First-principles data

An O atom (of a hydroxyl; neighbours In at 2.10 Å (which has 6 O), In at 2.13 Å (5 O); H at 0.977 Å; 0.98 Å from the defect) at an O vacancy holding two H (charge +2; as one H on metal and a hydroxyl; the missing O was bonded to 3 Zn; nearest metals Zn at 1.8 Å, Zn at 2.2 Å, Zn at 2.5 Å, Zn at 3.2 Å and In at 3.7 Å) in amorphous InGaZnO₄ quenched at 270 K/ps was studied in HSE06 ΔSCF on r2SCAN geometries (remark: a learned potential made the glass; without the cell's charged background, about 0.2 eV higher per unit of positive charge), where its EB(O 1s) − ⟨EB(O 1s, defect-free film)⟩ equals 1.56 eV.